Simulation summary

- monoclinic CrFe₄Li₃O₈ in C2/m, #12: r2SCAN+U electron effective mass m* 2.40 m₀